Q: What does r²SCAN give for KAuS2 (Pbam) (no spin)?
A: The E_f is -0.69 eV per atom.

Q: What does PBE give for NiSc2Ge (P2_1/m)?
A: The D_calc is 5.09 g/cc, the energy relative to the most stable decomposition products is 29 meV/atom, the cohesion energy is 4.89 eV per atom and the total density of states (TDOS) at EF is 0.26 per eV per atom.

Q: What does evGW0 give for cubic perovskite CaCsF3?
A: The calculated energy gap is 11.75 eV.

Task: estimate the r²SCAN result for Al3Y2CaSi3 (P-62m).
Answer: volume 20.7 Å^3/atom

Task: estimate the r2SCAN+rVV10 result for NaH2P3O6F6 (P1).
Answer: D_calc 2.31 g/cc and cohesion energy 4.54 eV per atom

Q: What does r²SCAN give for CuV3Ta2 (P6_3/mmc)?
A: The magnetic moment per atom is 0.00 μ_B/atom.

Q: What does HSE06 give for AlOCl (Pca2_1)?
A: The calculated lowest direct bandgap is 5.63 eV.

Q: What does r2SCAN+U give for Ni2F7 (Cm)?
A: The volume is 12.3 Å^3/atom.